We ran r2SCAN+U on La₄Co₃RuO₁₂ (space group P-1, no. 2) and found that its density is 7.01 g/cm³.
We ran r2SCAN+U on MgFeSi₄O₁₀ (space group P4/ncc, no. 130) and found that its density is 3.03 g/cm³.
We ran r2SCAN meta-GGA on Ba₂Pd₃AuSn₄ (space group P-4m2, no. 115) and found that its density is 8.45 g/cm³.
When Ba2CuTeS5 (space group Cmc21) is calculated with r2SCAN+rVV10, the density is 4.59 g/cm³.
We ran r2SCAN meta-GGA on La8RuRh2Pt (space group P2/m) and found that its density is 6.70 g/cm³.
We ran r2SCAN meta-GGA on CaZr₄Ir₅ (space group P4/mmm, no. 123) (remark: elastically unstable) and found that its density is 12.3 g/cm³.
We ran r2SCAN meta-GGA on Ba₄CaAg (space group P4/mmm, no. 123) and found that its density is 3.77 g/cm³.
We ran r2SCAN meta-GGA on tetragonal diarsenic pentoxide and found that its density is 4.44 g/cm³. Experimentally, As2O5 (phase not stated) has a density of 4.32 g/cm³ (amorphous powder).
We ran r2SCAN meta-GGA on Sr₂Pd₃Zn₄Al (space group P-4m2, no. 115) and found that its density is 6.56 g/cm³.
We ran r2SCAN+rVV10 on CaHPO₃·H₂O (space group P2₁/c, no. 14) and found that its density is 2.46 g/cm³.
When Ir₄Ge₅ (space group P-4c2, no. 116) is calculated with r2SCAN meta-GGA, the density is 12.9 g/cm³.
We ran r2SCAN meta-GGA on MoNi₂Pt₉ (space group P4/mmm, no. 123) and found that its density is 18.6 g/cm³.
We ran r2SCAN+rVV10 on SrLaAuTe₂S (space group Cmcm, no. 63) and found that its density is 6.82 g/cm³.
When Sc3ZnC (space group R-3c) is calculated with r2SCAN meta-GGA, the density is 3.94 g/cm³.
We ran r2SCAN meta-GGA on Sr₂PdPt₄As₃ (space group P-4m2, no. 115) and found that its density is 10.7 g/cm³.
We ran r2SCAN+rVV10 on AgAuSn2Se4 (space group Fmm2) and found that its density is 6.60 g/cm³.
We ran r2SCAN meta-GGA on Sr₂CaTeO₆ (space group R-3, no. 148) and found that its density is 5.22 g/cm³.
When Cd2InBi5 (space group Cm) is calculated with r2SCAN+rVV10, the density is 9.72 g/cm³.
When Ag₇CrF₁₂ (space group R-3, no. 148) is calculated with r2SCAN+U, the density is 5.90 g/cm³.
We ran r2SCAN meta-GGA on TiW (space group Fd-3m, no. 227) and found that its density is 11.9 g/cm³.
When Pd₄Ag₃Te (space group I4/mmm, no. 139) is calculated with r2SCAN meta-GGA (remark: elastically unstable), the density is 10.9 g/cm³.
We ran r2SCAN meta-GGA on strontium gallium tantalate (Sr₂GaTaO₆) (space group C2/m, no. 12) and found that its density is 7.07 g/cm³.
When hafnium tungstate (HfW₂O₈) (space group P-3m1, no. 164) is calculated with r2SCAN+rVV10, the density is 6.62 g/cm³.
We ran r2SCAN+rVV10 on La₄IrSe₃ (space group Cmmm, no. 65) and found that its density is 7.23 g/cm³.